When ZrSnHf2O8 (Cmmm) (1 + 1 superlattice) is calculated with PBE, the cell volume per atom is 12.8 Å³ per atom.
We ran PBEsol on Hf2WMoSi4 (Pmm2) and found that its formation energy is -0.35 eV per atom.